First-principles data

Within r2SCAN meta-GGA, a neutral Au vacancy in SrPd3Au2 [P6/mmm] (36-atom cell) is found to have a mean outward relaxation of the nearest neighbours around the defect of -0.048 Å and a greatest distance moved by any host atom of 0.149 Å.
A neutral Ge-on-As antisite in Sc10Ge3As3 [P-62m] (32-atom cell) was studied in r2SCAN meta-GGA, where its mean outward relaxation of the nearest neighbours around the defect equals -0.005 Å and its greatest distance moved by any host atom equals 0.021 Å.
Neutral Va_Cl in Al₂ClITe₂ [#8] (36 atoms/cell) was studied in r2SCAN+D3(BJ), where its mean outward relaxation of the nearest neighbours around the defect equals -0.062 Å and its greatest distance moved by any host atom equals 0.312 Å.
Within DFT (PBEsol), neutral Au_S (3-fold site) in AuBaS₃Sc [#63] (36 atoms/cell) is found to have a mean outward relaxation of the nearest neighbours around the defect of 0.021 Å and a greatest distance moved by any host atom of 0.377 Å.